Crystal  Symmetry  Case  Theory  Mean atomic volume [Å³/atom]
YHf<sub>2</sub>NbO<sub>8</sub>  I-4m2, tetragonal  -  DFT (r2SCAN)  13
Ca<sub>2</sub>Ti<sub>2</sub>SnO<sub>8</sub>  C2/m, monoclinic  uniaxial [001] strain of -3%  MACE-MPA-0+D3(BJ) (machine-learned potential)  13